Simulation summary

r2SCAN0 predicts that MgZn3Se2Te2 [Cmm2, no. 35] (remark: doubtful) has an extinction coefficient at 589 nm of 0.000.
HSE06+D3 gives α-carbon tetrafluoride (at p = 1 GPa) (remark: doubtful: two programs disagree under rVV10) a hole mass (harmonic mean over directions) of 7.788 m_e.
r2SCAN+rVV10 predicts that Sn2MoS2Se4 [P3m1, no. 156] has a density of 5.602 g/cm³, a mean distance to the nearest neighbour of 2.635 Å, a lattice constant a of 3.563 Å, a lattice constant c of 19.23 Å and a mean distance from the Sn site to its 6 nearest neighbours of 2.697 Å.
PET-MAD-S 1.6+D3(BJ) (machine-learned potential) predicts that Ti3PtS8 [R-3m, no. 166] (at p = 4.5 GPa) has a volume of 17.7 Å³ per atom.